1. YGaSi in I41md, #109: r2SCAN nearest-neighbour Ga–Si distance 2.34 Å, nearest-neighbour Y–Ga distance 3.11 Å
2. LiC12 in P6/mmm, #191: r2SCAN+rVV10 electronic DOS at the Fermi energy 0.13 per eV per atom
3. Ba6Ir2Au in P-31m, #162, Mössbauer hyperfine parameters of 193Ir: r2SCAN δ(Ir) relative to metallic Ir 3.14 mm/s
4. La2Sc2Si2C in I4/mmm: r2SCAN color coordinate L* 70, a* 1, yellowness (b*) 3, chroma in the CIE L*a*b* colour space 4
5. Ba3ZnW2O9 in C2, #5: r2SCAN+U conduction-band density-of-states effective mass 4.5 m_0, Nc at 300 K 2.4e+20 per cm³, splitting between the lowest CB and the next like-spin CB 0.42 eV, mh* 3.9 m_0, hole density-of-states effective mass 3.1 m_0, valence band effective density of states Nv at 300 K 1.3e+20 per cm³
6. Cu2ScCrO4 in P-3m1: r2SCAN+U hull distance 32 meV/atom, density 5.05 g/cm3
7. Y2Pt4Zn3 in Cmce, #64: r2SCAN computed band gap 0.0 eV
8. SrAuO2 in C2/m, #12: r2SCAN bulk-to-shear modulus ratio 2.66, longitudinal speed of sound 4.09 km s⁻¹, shear-wave speed cs 2.05 km s⁻¹, average elastic wave velocity vm 2.30 km s⁻¹, Debye temperature (ΘD) 272 K, minimum lattice thermal conductivity κ_min 0.72 W/m·K
9. Sc2Ni3Pt3 in Pmmm, #47: r2SCAN average Bader volume per Sc atom 9.2 Å3, average Bader volume per Ni atom 12.7 Å3, average Bader volume per Pt atom 19.2 Å3
10. C2H6Br2S in P21/c: r2SCAN+rVV10 ΔHf -0.2 eV per atom
11. CsTlVS3 in P-1, #2: r2SCAN+rVV10 electric field gradient Vzz at V 6.40 ×10²¹ V/m², V-site field-gradient asymmetry parameter 0.65, magnitude of CQ(V) 8.04 MHz, position of the highest-frequency peak in the vanadium NQR spectrum 1.65 MHz
12. Ag2Au4Sb in I4/mmm, #139: r2SCAN 400–700 nm absorption cross section per volume of a sphere in water in the small-particle limit 18 μm²/μm³, 700–1350 nm absorption cross section per volume of a sphere in water in the small-particle limit 3.4 μm²/μm³